Simulation summary

r²SCAN run on ZnAuCu2Mg2Sc2 (No. 115), neutral Vac_Zn center, Zn-rich finished: unrelaxed formation energy E_f = 1.29 eV, change in net magnetic moment = 0.0 μ_B
r²SCAN run on AgCd2GaS4 (Pmn21), neutral S vacancy, site 2a at 0 0.82 0.16, S-rich finished: unrelaxed formation energy E_f = 3.68 eV, change in net magnetic moment = 0.0 μ_B